Task: estimate the r2SCAN result for an H on metal at an O vacancy holding one H (charge +1) in amorphous InGaZnO4 of low density (5.24 g/cm³) (remark: such values missed their lab check, which had only other elements; a learned potential made the glass; some sites aren't minima in HSE06; some sites include a lasting rearrangement of the glass).
Answer: size of the quadrupole coupling C_Q of ²H (mean over the 7 sites where it's bonded to 1 Ga and 1 Zn) 0.081 MHz, size of the quadrupole coupling C_Q of ²H (mean over the 3 sites where it's bonded to 2 In) 0.058 MHz and size of the quadrupole coupling C_Q of ²H (mean over the 7 sites where it's bonded to 1 In and 1 Zn) 0.055 MHz